DFT results

compound	symmetry	case	method	remark	result
rocksalt YAs	Fm-3m, #225	Si as a dilute alloying solute	r²SCAN	it replaces As	enthalpy of dissolution per solute atom at saturation 0.85 eV; misfit volume ΔV 0.4 Å³ per solute atom
rock-salt TiN	Fm-3m	dilute Si solute	r²SCAN	it replaces Ti	enthalpy of dissolution per solute atom at saturation 2.22 eV; misfit volume ΔV -2.8 Å³ per solute atom
manganese cobalt germanide (MnCoGe)	P3m1, #156	Hf as a dilute alloying solute	r²SCAN	it replaces Mn	enthalpy of dissolution per solute atom at saturation 0.75 eV; misfit volume ΔV 6.8 Å³ per solute atom
barium zirconium ruthenium oxide (Ba2ZrRuO6)	Fm-3m, #225	dilute point defect B_O	r²SCAN	-	enthalpy of dissolution per solute atom at saturation 8.23 eV; misfit volume ΔV 10.1 Å³ per solute atom
Sc3CoGa5 intermetallic	P-62m, #189	Al as a dilute alloying solute	r²SCAN	it replaces Ga	enthalpy of dissolution per solute atom at saturation -0.14 eV; misfit volume ΔV 0.7 Å³ per solute atom
L12 TiAl3	Pm-3m, #221	Pt as a dilute alloying solute	r²SCAN	it replaces Al	enthalpy of dissolution per solute atom at saturation -0.30 eV; misfit volume ΔV -2.7 Å³ per solute atom
L12 Fe3Ga	-	Cu as a dilute alloying solute	r²SCAN	it replaces Fe	enthalpy of dissolution per solute atom at saturation 0.38 eV; misfit volume ΔV 0.6 Å³ per solute atom
aluminum titanium nitride (AlTiN2)	P4/mmm, #123	Bi as a dilute alloying solute	r²SCAN	it replaces Al	enthalpy of dissolution per solute atom at saturation 5.64 eV; misfit volume ΔV 17.0 Å³ per solute atom
bismuth selenide (Bi3Se4)	R-3m, #166	Si as a dilute alloying solute	r2SCAN+rVV10	it replaces Se	enthalpy of dissolution per solute atom at saturation 0.33 eV; misfit volume ΔV -12.8 Å³ per solute atom
S2 Sc4 Se1	R-3m, #166	In as a dilute alloying solute	r²SCAN	it replaces Se	enthalpy of dissolution per solute atom at saturation 1.44 eV; misfit volume ΔV 7.8 Å³ per solute atom
Mn2CoSn intermetallic	Imm2, #44	Y as a dilute alloying solute	r²SCAN	it replaces Co	enthalpy of dissolution per solute atom at saturation 2.21 eV; misfit volume ΔV 22.9 Å³ per solute atom; μ_solute 0.2 μ_B
TiCoAs	Pnma	dilute Mn solute	r²SCAN	it replaces Ti	enthalpy of dissolution per solute atom at saturation 0.41 eV; misfit volume ΔV 1.2 Å³ per solute atom; μ_solute 3.7 μ_B
magnesium copper silicide (Mg2Cu3Si)	P6_3/mmc, #194	Ti as a dilute alloying solute	r²SCAN	it replaces Mg	enthalpy of dissolution per solute atom at saturation 0.57 eV; misfit volume ΔV -3.1 Å³ per solute atom
yttrium silver silicide (YAg2Si2)	I4/mmm, #139	Pd as a dilute alloying solute	r²SCAN	it replaces Ag	enthalpy of dissolution per solute atom at saturation 0.14 eV; misfit volume ΔV -4.2 Å³ per solute atom
antiperovskite Sc3SnC	-	Cu as a dilute alloying solute	r²SCAN	it replaces Sn	enthalpy of dissolution per solute atom at saturation -0.25 eV; misfit volume ΔV -3.9 Å³ per solute atom; binding energy Eb of the most strongly bound adjacent solute–vacancy pair -0.27 eV
niobium telluride (Nb3Te4)	P6_3/m, #176	Si as a dilute alloying solute	r2SCAN+rVV10	it replaces Te	enthalpy of dissolution per solute atom at saturation 2.24 eV; misfit volume ΔV -11.9 Å³ per solute atom
CuAl2-type Fe2B	-	Pt as a dilute alloying solute	r²SCAN	it replaces Fe	enthalpy of dissolution per solute atom at saturation 0.71 eV; misfit volume ΔV 5.2 Å³ per solute atom; μ_solute 0.2 μ_B
ordered NiGe0.75Si0.25	P2_1/m, #11	As as a dilute alloying solute	r²SCAN	it replaces Si	enthalpy of dissolution per solute atom at saturation 0.10 eV; misfit volume ΔV 3.6 Å³ per solute atom
zirconium tin telluride (ZrSnTe)	P4/nmm, #129	Cr as a dilute alloying solute	r²SCAN	it replaces Zr	enthalpy of dissolution per solute atom at saturation 0.90 eV; misfit volume ΔV 0.1 Å³ per solute atom; μ_solute 3.9 μ_B
rock-salt TaC	Fm-3m	dilute Co solute	r²SCAN	it replaces Ta	enthalpy of dissolution per solute atom at saturation 1.62 eV; misfit volume ΔV -1.6 Å³ per solute atom; μ_solute 2.0 μ_B
B20 CoSi	P213	dilute In solute	r²SCAN	it replaces Si	enthalpy of dissolution per solute atom at saturation 1.87 eV; misfit volume ΔV 9.9 Å³ per solute atom
B33 TiNi	-	Mn as a dilute alloying solute	r²SCAN	it replaces Ti	enthalpy of dissolution per solute atom at saturation 0.50 eV; misfit volume ΔV -1.9 Å³ per solute atom; μ_solute 3.7 μ_B
yttrium germanide (Y3Ge4)	Cmcm, #63	As as a dilute alloying solute	r²SCAN	it replaces Ge	enthalpy of dissolution per solute atom at saturation 0.64 eV; misfit volume ΔV 0.1 Å³ per solute atom
molybdenum cobalt boride (MoCoB)	Pnma, #62	Al as a dilute alloying solute	r²SCAN	it replaces Mo	enthalpy of dissolution per solute atom at saturation 1.35 eV; misfit volume ΔV -1.0 Å³ per solute atom